Relaxed structures from a DFT study of a free-standing (-101) film of 8 cation layers cut from monoclinic (P21/c) Hf0.5Zr0.5O2; Hf and Zr in alternate planes, with 3 HF taken up on each face per 35 Å² cell

They can include metastable forms, forms that only their symmetry keeps from distorting, and reference structures, such as a clean host or a free molecule. Many lattices were held, and may come from another functional. Learned potentials proposed many of the starting structures, and made any amorphous part.

A film (6 F, 6 H, 8 Hf, 32 O and 8 Zr atoms), relaxed in r2SCAN+rVV10:
60
Lattice="5.2088 0 0 0 6.7262 0 0 0 32.4" pbc="T T F"
H 4.236 2.051 6.997
H 3.132 1.109 7.648
O 4.114 1.311 7.6
F 1.63 0.886 7.675
H 1.811 3.405 8.411
O 0.901 3.138 8.637
F 3.443 4.213 8.583
Hf 0.385 1.125 9.239
O 1.09 5.912 9.614
Zr 4.974 4.379 9.848
F 3.929 6.493 9.757
O 4.402 2.402 10.428
O 1.778 1.367 10.664
Zr 2.33 6.112 11.286
O 1.363 4.099 11.453
O 3.878 4.621 11.65
Hf 2.879 2.626 11.808
O 3.465 0.691 12.461
O 0.865 6.291 12.655
Hf 0.248 4.346 13.275
O 1.29 2.379 13.407
O 3.975 2.876 13.649
Zr 5 0.88 13.807
O 4.36 5.639 14.446
O 1.758 4.565 14.614
Zr 2.399 2.604 15.25
O 1.366 0.618 15.401
O 3.885 1.1 15.649
Hf 2.838 5.854 15.788
O 3.441 3.914 16.447
O 0.833 2.798 16.565
Hf 0.232 0.856 17.225
O 1.278 5.616 17.36
O 3.966 6.094 17.62
Zr 5.011 4.106 17.766
O 4.372 2.143 18.414
O 1.767 1.076 18.55
Zr 2.403 5.841 19.208
O 1.357 3.86 19.357
O 3.873 4.325 19.609
Hf 2.833 2.363 19.734
O 3.43 0.426 20.404
O 0.797 6.023 20.498
Hf 0.198 4.103 21.196
O 1.226 2.145 21.277
O 3.931 2.596 21.592
Zr 5.03 0.585 21.724
O 4.308 5.402 22.386
O 1.725 4.271 22.545
O 1.518 0.35 23.097
Zr 2.32 2.312 23.102
O 3.919 0.944 23.645
Hf 2.804 5.626 23.762
H 4.547 1.19 24.346
F 3.379 3.605 24.335
F 0.908 2.502 24.528
H 1.019 4.106 25.185
O 1.201 5.069 25.2
H 0.314 5.488 25.294
F 3.9 5.863 25.403
